DFT results

Compound, System, Functional, Length of the developing hydrogen–chlorine bond [Å], MBO(H···Cl) for the bond being formed
saddle point for the gas-phase GeCl2(NH2)2 + NH3 → GeCl(NH2)3 + HCl protonolysis reaction, singlet pathway, ωB97X-D3(BJ), 1.47, 0.67
the transition state of the gas-phase protolysis WHCl4 + H2 → WH2Cl3 + HCl, doublet path, ωB97X-V, 1.55, 0.46